Simulation summary

r2SCAN predicts that TaPd [P4/nmm] has an a of 3.287 angstrom, a c-axis lattice parameter of 6.066 angstrom, a ρ of 14.56 g/cc, an average nearest-neighbor distance of 2.695 angstrom and a shortest nearest-neighbor distance of 2.695 angstrom.

SevenNet-0 (machine-learned potential) gives RhPd₄ [C2/m, No. 12] a volume per atom of 15.2 Å³ per atom.

r2SCAN predicts that Cd4HgS5 [Imm2] has a directional harmonic mean hole mass ⟨1/mh*⟩⁻¹ of 0.323 m₀.

HISS gives ZrIBr₂ [Amm2, No. 38] (remark: doubtful) a calculated max. energy gap near EF of 1.258 eV.

SevenNet-0 (machine-learned potential) predicts that the (010) surface of YInSe3 [P21/m] (8.3 Å film) has a surface energy σ of 0.33 J m⁻².

HSE06 gives GaVO₄ [Cmcm, No. 63] a calculated minimum direct band gap of 4.986 eV.

PBEsol gives a (110)-oriented film of TiFe₂Rh (about 8 Å thick, with Co for the outermost Fe) an average nearest-neighbor distance of 2.459 angstrom, a thickness excluding van der Waals radii of 6.361 angstrom and a separation between a replacement atom and the closest atom in the rest of the thin film of 2.355 angstrom.

MACE-MPA-0 (machine-learned potential) gives Ba2AgO4 [I4/mmm] a volume per atom of 17.0 Å³ per atom.